DFT results

Calculations on CoMoVTi (110) (space group P4mm, no. 99) (10.6 Å thick film) with LDA yield a mean density of states in a window of roughly ±0.2 eV centred on EF of 1.123 states/eV per atom.
With PBEsol, we obtain for In2V3HfC2 (11-20) (space group P3m1, no. 156) (6.1 Å thick film) a mean density of states in a window of roughly ±0.2 eV centred on EF of 0.719 states/eV per atom.
Calculations on a (101) film of Mg5PdAg4 (about 13 Å thick ({510} on the underlying cubic axes), with Au for the outermost Ag) with HSE06 yield a mean density of states in a window of roughly ±0.2 eV centred on EF of 0.271 states/eV per atom.
With v2-sregTM, we obtain for Ru2BaO6 (space group P-31m, no. 162) a mean density of states in a window of roughly ±0.2 eV centred on EF of 0.608 states/eV per atom.
With HSE06, we obtain for the (101) surface of TaNbC2 (space group I41/amd) (8.0 Å film) a mean density of states in a window of roughly ±0.2 eV centred on EF of 0.282 states/eV per atom.
With r2SCAN, we obtain for Mo3V5 (space group P4/mmm, no. 123) a mean density of states in a window of roughly ±0.2 eV centred on EF of 1.040 states/eV per atom.
Calculations on the (100) surface of CaCuBi (space group P4/nmm) (11.3 Å film) with LDA yield a mean density of states in a window of roughly ±0.2 eV centred on EF of 0.167 states/eV per atom.
Calculations on PdMoTa2 (space group P4/mmm, no. 123) with HSEsol yield a mean density of states in a window of roughly ±0.2 eV centred on EF of 0.685 states/eV per atom and an average vF of 4.886 10⁵ m/s.